Simulation summary

compound, space group, case, theory, remark, result
m-HfO2, -, "nitrogen–titanium complex (N_O–Ti_Hf), charge +2, at a 3-fold site of O, C1 symmetry, local vibrational mode: the only one, mainly a stretch of O-N", r²SCAN, "its lab check passed, but had no case like this", harmonic ¹⁴N → ¹⁵N isotope shift for the defect N atom -17.8 1/cm; harmonic wavenumber shift Δν for ¹⁸O-for-¹⁶O substitution at one oxygen atom 1.38 Å from the defect's nitrogen -24.7 1/cm
gas-phase dissociative electron attachment e⁻ + CuF(vtms) → Cu(vtms) + F⁻, -, vtms: vinyltrimethylsilane, r2SCAN-D4//ωB97X-D3(BJ), not checked against measurements, thermodynamic energy threshold E_thr at 0 K 2.64 eV
MoSi2, I4/mmm, "freestanding 0.59-nm-thick (101)-oriented thin film, 6 atomic layers, both faces Si-terminated and cut 0.99 Å above the next Mo layer, with 7.4 F atoms/nm² adsorbed in an ordered layer on the top face, 300 K, current along [010]", RPBE on rescaled r2SCAN geometries, not checked against measurements, ballistic Landauer conductance per width 2.95 G₀/nm; specific ballistic conductance Gb/A 0.383 ×10¹⁵ S/m²; ballistic conductance per unit area normalised by its bulk value 3.43; conductivity relative to bulk at the same constant relaxation time 2.42; ballistic conductance relative to the clean film along the same crystal direction 0.597
Ir2ZnB2, I4/mmm, r2SCAN structure, r2SCAN with spin–orbit coupling, -, "ρλ along the a axis at constant λ 32.7 ×10⁻¹⁶ Ω m²; resistivity–mean free path product for transport along c, constant-λ approximation 157 ×10⁻¹⁶ Ω m²; resistivity times electron mean free path (same λ for all states, from the directional mean of the conductivity) 44.4 ×10⁻¹⁶ Ω m²"
dissociation of adsorbed CH3CHCHC into adsorbed CH3CCHC and H on Ru(10-11), -, -, rev-vdW-DF2, -, stretched C-H bond length in the TS geometry (bond breaking) 1.54 Å; TS imaginary mode frequency with a frozen slab (absolute value) 885 1/cm; net Bader charge of the adsorbate at the transition state -0.81 e; E_ZPE(TS) − E_ZPE(IS) -0.18 eV
a-SiO2 in the dried state (surface concentration of free OH: 1.4/nm²) with Si sites that are strained and exposed, -, "reaction HfCl4 → HfCl3* + Cl* (opening one of the surface's Si-O bonds), 1.45 nm² cell", optB88-vdW//r2SCAN+rVV10, not checked against measurements; one patch of a glass that a learned potential made; the slab has a lower form, ΔEr for forming the adsorbed products from the non-interacting reactants -2.88 eV
ZrCuGe, Pnma, "r2SCAN structure, axes b < a < c", HSE06, -, areal ballistic conductance for transport normal to the (001) plane 0.309 ×10¹⁵ S/m²; areal ballistic conductance for transport normal to the (100) plane 0.441 ×10¹⁵ S/m²; areal ballistic conductance for transport normal to the (010) plane 0.336 ×10¹⁵ S/m²; areal ballistic conductance for transport normal to the (110) plane 0.356 ×10¹⁵ S/m²; areal ballistic conductance for transport normal to the (101) plane 0.411 ×10¹⁵ S/m²; areal ballistic conductance for transport normal to the (011) plane 0.331 ×10¹⁵ S/m²
the gas-phase dissociative ionization e⁻ + GaH(NMe3) → GaH + NMe3⁺ + 2 e⁻, -, -, B2GP-PLYP-D3(BJ)//ωB97X-D3(BJ), not checked against measurements, thermodynamic energy threshold E_thr at 0 K 8.36 eV
CF3 adsorbed on the clean C54 TiSi2(001) surface, -, "coverage 0.64 per nm², intact", r2SCAN+rVV10, "the thin slab distorts; the surface is metastable, as it has a lower form", net atoms-in-molecules (Bader) charge on the adsorbate -0.88 e; work function shift upon adsorption 0.15 eV; absolute Hirshfeld spin moment of the adsorbate 0.00 Bohr magnetons
"Si(100)-2×1:Cl, with a single Cl on every dimer atom", -, "reaction B2H6 → B2H5* + H* (opening one of the surface's Si-Si bonds), 1.18 nm² cell", HSE06-D3(BJ)//r2SCAN+rVV10, r2SCAN+rVV10 missed its lab check on barriers, reaction barrier from the adsorbed state 2.58 eV; apparent activation energy relative to the separated reactants 2.38 eV
zinc-blende GaAs, F-43m, "O on As's site, charge -1, O relaxed off the site", HSE06, "from a small supercell, whose images affect the defect strongly", on-site IFC of O (softest axis) 2.8 eV/Å²; middle eigenvalue of the on-site force-constant matrix of O 10.6 eV/Å²; on-site IFC of O (stiffest axis) 15.6 eV/Å²
hydrolytic cleavage of the Si-Si bond of SiH(OH)2-SiH3 in liquid water (cluster model for Si), -, "3 further explicit waters, in pure water, direct path with no adduct", ωB97M-V/SMD//B3LYP-D4, this method missed its lab check, "ΔG(separated reactants → reactant complex) at 25 °C 8.9 kJ/mol; G_rel of TS1 (Si-O formation, Si-Si scission, H transfer, T = 25 °C, isolated reactants as zero) 93.9 kJ/mol; ΔG(separated reactants → intermediate) at 25 °C, with the bond cleaved and a new substituent on the central atom 70.9 kJ/mol; free energy of the product complex with respect to the isolated reactants at 25 °C -105.5 kJ/mol"
wurtzite-structure Al0.67Sc0.33N containing 8.33 at.% magnesium and 8.33 at.% titanium relative to total cations, -, "stress-free, one quasi-random Al24Sc16Ti4Mg4N48 cell", HSE06, this method missed its lab check, theoretical electronic band gap (counting any defect levels) 3.16 eV
gaseous IrCp(OH2), -, name: aqua(cyclopentadienyl)iridium, binary-encounter-Bethe (BEB) theory on Hartree-Fock orbitals with an ωB97M-V threshold, not checked against measurements; Hartree-Fock's electronic state may differ from DFT's; a ground state's spin is unsure, peak electron-impact total ionization cross section (TICS) 21.5 Å²; electron energy at the peak of the ionisation cross section 70 eV
"oxidative attack of aqueous H2O2, together with HF, on the Ge–Si bond of the SiGe model cluster GeH2(SiH3)-SiH3", -, "3 further explicit waters, etchant at 1 mol/L, its parts already together, one-step oxidation", ωB97M-V/SMD//B3LYP-D4, this method missed its lab check; the change with temperature is unreliable; ωB97M-V's barriers for Ge and SiGe are far above those from measured etch rates, Gibbs free energy of activation ΔG‡ at 80 °C for the greatest climb from the reactants or any previously reached minimum 128.0 kJ/mol; base-10 logarithm of the per-bond Eyring rate in s⁻¹ at 80 °C and a pre-associated etchant concentration of 1 mol L⁻¹ -6.1
a-InGaZnO (In:Ga:Zn = 2:1:3), -, "Zn atom (bonded to 4 O and 1 H; to 4 O without the defect; 1.65 Å from the defect) at interstitial H (charge -1; as H on metal; nearest metals Zn at 1.6 Å, Zn at 1.7 Å, In at 2.9 Å, In at 3.1 Å and Zn at 3.3 Å)", r²SCAN, "not checked against measurements; a learned potential made the glass; usually not the lowest form at this charge; without the cell's charged background, about 0.2 eV higher per unit of positive charge; with the core hole its sign may differ", "initial-state Zn 1s core-level shift (CLS) from the mean Zn binding energy in the defect-free film 0.07 eV; ΔEB(Zn 1s, initial state) with respect to the same site in the defect-free cell -0.05 eV"
pristine Ag(111), -, "ordered monolayer of the carboxylic acid C5H10O2 (R-COOH → RCOO* + ½ H2, R = butyl), 3.97 molecules per nm², 2 per cell", optB88-vdW on rev-vdW-DF2 geometries, not checked against measurements, "average reaction energy per adsorbate (uncoated surface and gas as reference, negative = favourable) -0.81 eV"
zircon-type HfSiO4, -, "nitrogen dopant on an oxygen site (N_O), charge +2, spin 1/2, about C1 symmetry, nucleus: Si with 4 O at 1.60 to 1.77 Å, 2.57 Å from the atom with the most spin", DD-PBE0 on HSE06 geometries, "a lower, rearranged state exists; the isotropic part lacks core polarization", isotropic hyperfine interaction with the ²⁹Si nucleus -23.7 MHz; axial spin-dipolar term b of the ²⁹Si A-tensor (A∥ = a_iso + 2b) -3.47 MHz
gaseous AsCl2(NEtMe)⁺, -, "doublet, cation of: dichloro(ethylmethylamino)arsine", ωB97X-D3(BJ), the ion is at best metastable, Hirshfeld charge q(As) 0.47 e; Hirshfeld net atomic charge on each chlorine -0.02 e; net charge on the NEtMe moiety from Hirshfeld population analysis 0.58 e; Hirshfeld spin population on the As atom 0.01; Hirshfeld spin population on each Cl atom 0.03; Hirshfeld spin population on the NEtMe ligand 0.95
gaseous Hdmpd, -, "name: 2,4-dimethyl-1,3-pentadiene", ωB97X-D3(BJ), -, minimum bond length d_min(C–H) 1.093 Å; largest carbon–hydrogen bond length 1.103 Å; shortest distance between two bonded carbon atoms 1.341 Å; bond length r_max(C–C) 1.511 Å
SiO2 on the polar faces of 4H-SiC (model 3), -, Si atom (bonded to 3 O at 1.66 to 1.76 Å and 2 C at 2.02 to 2.12 Å; bonded to the added C; 1.2 Å into the amorphous SiO2 from the interface at the C face (000-1) of 4H-SiC) at interstitial C (charge 0; 0.4 Å into the amorphous SiO2 from the interface at the C face (000-1) of 4H-SiC) in a stack, PBEsol ΔSCF on HSE06 geometries, atoms' shifts narrowly missed their lab check; one small model of the interface; a lower structure may be missing; the frozen core made Si's shifts 12% too large in test molecules; not converged with the cell's size, "EB(Si 2p, with defect) − EB(Si 2p, same atom without defect) -0.24 eV; contribution of initial-state effects to the silicon 2p XPS shift compared with the same atom without the defect 0.06 eV"
bare Cu(111) surface, -, "reaction Ru(tmm)(CO)3 → Ru(tmm)(CO)2* + CO* (Ru(tmm)(CO)3 = tricarbonyl(trimethylenemethane)ruthenium) at a full inhibitor layer of trichloro(propyl)silane (bound by Si(nPr)Cl3 → SiC3H7Cl2* + Cl*; 2.0 per nm²), 1.48 nm² cell, gas at 10 Pa", transition-state theory on rev-vdW-DF2//r2SCAN+rVV10, "not checked against measurements; a spectator ligand has slipped on or left its metal; the inhibitors move aside, over an unknown barrier; with estimated vibrations", "Arrhenius activation energy for reaction from the adsorbed state (250 °C) 2.05 eV; base-10 logarithm of the unimolecular rate constant from the adsorbed state in s⁻¹ at 250 °C -6.7; log10 of the reverse rate constant in s⁻¹ at 250 °C 12.7; log10 of the site-normalized forward reaction rate in s⁻¹ at 250 °C, treating the reaction as irreversible -16.7"
bare (0001) surface of α-Al2O3, -, "C atom (bonded to H and 2 C) of intact adsorbed hexafluoroacetylacetone (enol), coverage 0.73 per nm²", HSE06 ΔSCF on r2SCAN+rVV10 geometries, "not checked against measurements; at best metastable, as a reacted form is lower; a bond of the surface opens", C 1s binding energy shift vs. C bound to H and 2 C in gaseous hexafluoroacetylacetone -1.66 eV
surface reaction SiN(CH3)2* + H* → HN(CH3)2* + Si* on the Si-terminated TaSi2(10-12) surface, -, -, optB88-vdW//rev-vdW-DF2, not checked against measurements, "reaction energy relative to isolated adsorbed species, without coadsorbate interactions 0.16 eV"